## Y3Ni2AuIn3 intermetallic (space group P-62m, #189), (10-10) face, 13.0 Å thick film
HSE06 results
remark: doubtful: it includes the strain energy of another functional's geometry
surface energy: 1.38 J/m2

## CaAg2S2 (calcium silver sulfide) (space group P-3m1, #164), (11-20) face, 8.3 Å thick film
r2SCAN+SOC results
remark: doubtful: it includes the strain energy of another functional's geometry
surface energy: 0.68 J/m2

## Ti2Co2Al intermetallic (space group P4/mbm, #127), (100) face, 10.1 Å thick film
LDA results
remark: doubtful: it includes the strain energy of another functional's geometry
surface energy: 2.46 J/m2

## KMg2Cd2As3 (space group R-3m), (11-20) surface, 11.0 Å film
r2SCAN+D3(BJ) results
remark: doubtful: it includes the strain energy of another functional's geometry
surface energy: 0.65 J/m2

## KCrS2 (potassium chromium sulfide) (space group P-3m1, #164), (10-10) face, 6.2 Å thick film
HSE12 results
remark: doubtful: it includes the strain energy of another functional's geometry
surface energy: 0.53 J/m2

## Ti3Ir2Pd intermetallic (space group P4/mmm, #123), (101) face, 11.1 Å thick film
LDA results
remark: doubtful: it includes the strain energy of another functional's geometry
surface energy: 2.87 J/m2

## L12 AgCu3(111), 4.3 Å thick film
HSE06 results
remark: doubtful: it includes the strain energy of another functional's geometry
surface energy: 1.07 J/m2

## Hf4NiAl (space group P4/mcc), (101) surface, 8.1 Å film
r2SCAN+rVV10 results
remark: doubtful: it includes the strain energy of another functional's geometry
surface energy: 2.17 J/m2

## BaBePH(11-20) (space group P3m1, #156), 13.9 Å thick film
PET-MAD-S 1.6 (machine-learned potential) results
surface energy: 0.62 J/m2

## Ag3Cu intermetallic (space group P4/mmm, #123), (110) face, 6.0 Å thick film
r2SCAN results
surface energy: 1.10 J/m2

## Ni2SnSb (nickel tin antimonide) (space group Pmmn, #59), (100) face, 11.9 Å thick film
PBEsol results
surface energy: 1.35 J/m2

## CrRh3 intermetallic (space group P63/mmc, #194), (0001) face, 6.3 Å thick film
r2SCAN results
remark: doubtful
surface energy: 2.14 J/m2